Calculated properties

Lu2GaAlO6 (space group P-6m2) was studied in revTPSS, where its electron effective mass m* equals 0.38 m_0.